{"formula": "TiSi", "sg": "Pnma", "case": "free-standing [010] NW (diameter 1.36 nm), modeled as a periodic Ti18Si18 cell of 36 atoms", "xc": "r2SCAN", "N_broken/N_bulk for bonds no longer than 3.08 Å in the ideal cut [%]": 18, "undercoordinated atom fraction (as cut, before relaxation) [%]": 58}
{"formula": "TiSi2", "sg": "Fddd", "case": "free-standing 1.28 nm diameter [001] nanowire, with a the shortest axis and c the longest, 78 atoms per repeat, as Ti26Si52", "xc": "r2SCAN", "N_broken/N_bulk for bonds no longer than 3.06 Å in the ideal cut [%]": 21, "undercoordinated atom fraction (as cut, before relaxation) [%]": 64}
{"formula": "NiSi", "sg": "Pnma", "case": "free-standing [001] NW (diameter 1.51 nm), modeled as a periodic Ni42Si42 cell of 84 atoms", "xc": "r2SCAN", "N_broken/N_bulk for bonds no longer than 2.72 Å in the ideal cut [%]": 16, "undercoordinated atom fraction (as cut, before relaxation) [%]": 46}
{"formula": "Ru2Si", "sg": "Pnma", "case": "free-standing 0.79 nm diameter [010] nanowire, 15 atoms per repeat, as Ru10Si5", "xc": "r2SCAN", "N_broken/N_bulk for bonds no longer than 2.94 Å in the ideal cut [%]": 33, "undercoordinated atom fraction (as cut, before relaxation) [%]": 87}
{"formula": "TiAl", "sg": "P4/mmm", "case": "free-standing 1.27 nm diameter [001] nanowire, indices of the four-atom cell, 32 atoms per repeat, as Al16Ti16", "xc": "r2SCAN", "N_broken/N_bulk for bonds no longer than 3.37 Å in the ideal cut [%]": 22, "undercoordinated atom fraction (as cut, before relaxation) [%]": 62}
{"formula": "W2N", "sg": "I4_1/amd", "case": "free-standing [100] NW (diameter 0.57 nm), modeled as a periodic W6N3 cell of 9 atoms", "xc": "r2SCAN", "N_broken/N_bulk for bonds no longer than 2.53 Å in the ideal cut [%]": 28, "undercoordinated atom fraction (as cut, before relaxation) [%]": 78}
{"formula": "HfN", "sg": "Fm-3m", "case": "free-standing [111] NW (diameter 0.61 nm), modeled as a periodic Hf10N10 cell of 20 atoms", "xc": "r2SCAN", "N_broken/N_bulk for bonds no longer than 2.7 Å in the ideal cut [%]": 37, "undercoordinated atom fraction (as cut, before relaxation) [%]": 80}